{"compound": "α-cristobalite SiO2(101) with 4.9 single silanols per nm²", "system": "band of the twist of SiH2 bonded to two O (one mode per cell) at the reacting site after the step O-SiH2I* + H2O → O-SiH2(OH)* + HI (earlier: SiH2I2 binds at O-H and loses I as HI), 1.6 nm² cell", "method": "DFT-PBEsol", "remark": "not checked against measurements; the product may have lower forms; rough, from few k-points", "in-plane infrared intensity I_x + I_y per cell [km/mol]": 22}